DFT results

Crystal, Space group, Case, Functional, Remark, Mean electron effective mass [m_e]
In8Te4Se3S, -, "sheet, +3% biaxial strain in its plane", DFT-PBE, -, 0.19
B₅AlP₄As₂, Cm, -, DFT-PBE, -, 0.31
thallium copper oxide (TlCu₇O₄), P2/m, -, r²SCAN+rVV10, -, 0.16
aluminum gallium oxide (AlGaO₃), R3̄, +3% biaxial strain in the (0001) plane, DFT-PBEsol, -, 0.29
SnGe₂O₆, C222, on the lattice of SnSi2O6, DFT-PBEsol, -, 0.43
ordered Sc₀.₅In₀.₅N, P4/mmm, "+1.5% uniaxial strain along [001], other dimensions held", DFT-PBE, doubtful: the gap is so narrow that the bands may be inverted, 0.08
Cs3LuCl3Br3, R3m, at 0.5 GPa, DFT-PBEsol, -, 0.41
Pb2HfTiO6, Fm-3m, -2.4% uniaxial strain along [110], mBJ, -, 1.09
cubic K3Bi, Fm-3m, -, DFT-PBEsol, doubtful: the gap is so narrow that the bands may be inverted, 0.04
ordered Sn₀.₅Si₀.₅O₂, P2₁, -, rSCAN, -, 0.57
ordered W₀.₅Mo₀.₅S₁.₅Se₀.₅, -, two-dimensional crystal, DFT-r2SCAN, -, 0.39
Sr2LaRuO6, R-3, +3% biaxial strain in the (11-20) plane, DFT-PBE, doubtful, 0.82
CuAu-ordered Ga₀.₅Al₀.₅As, P4̄m2, -, optB88-vdW, -, 0.05
lead aluminum sulfide (PbAl₂S₄), Cccm, +1% biaxial strain in the (001) plane, DFT-PBEsol, -, 0.52
beta-TaNO, P2₁/c, -4.5% biaxial strain in the (001) plane, DFT-PBE, -, 0.56
ZnSiO3, C2/m, -, DFT-PBEsol, -, 0.33
ordered Ge₀.₁₈₇₅Si₀.₈₁₂₅, Cm, -, AM05, doubtful, 0.29
cubic aluminum trifluoride, -, -1% biaxial strain in the (001) plane, DFT-r2SCAN, -, 0.57
ordered Cd₀.₅Zn₀.₅S₀.₅Se₀.₅, Pmm2, -, GLLB-SC, -, 0.14
cubic lead hafnium oxide, -, -, DFT-PBE, -, 0.28
ordered Cd₀.₅Zn₀.₅WO₄, P2, -1.5% biaxial strain in the (100) plane, DFT-PBEsol, -, 1.82
CuBiSCl₂, Cmcm, +2% uniaxial strain along [100], PBE+D3(BJ), -, 0.41
Cd5STe4, R3m, +0.8% uniaxial strain along [11-20], DFT-PBEsol, doubtful: the gap is so narrow that the bands may be inverted, 0.05
α-lithium metaborate, -, -1.5% uniaxial strain along [001], DFT-PBEsol, -, 0.62
PbZnNCl, P3m1, -, DFT (LDA), -, 0.33
InAl₄BN₆, P3m1, -, DFT (LDA), -, 0.46
Na₃SI, Pm3̄m, -, DFT-PBE, -, 0.28
scandium lutetium tantalum oxide (ScLuTa₂O₈), P2, -1.5% uniaxial strain along [001], DFT-PBEsol, -, 1.75
Ba2LaTaO6, C2/m, -, RPBE, doubtful, 0.78
ordered AgIn₀.₅Ga₀.₅O₂, P6̄m2, -, LDA+U, doubtful: the gap is so narrow that the bands may be inverted, 0.26
PbZrCO, P3m1, -, rev-vdW-DF2, -, 0.64
zirconium(IV) bromide (ZrBr₄), P2/c, -1.5% biaxial strain in the (001) plane, rev-vdW-DF2, "doubtful: the k-points may have missed a band edge, or a crossing of bands", 2.87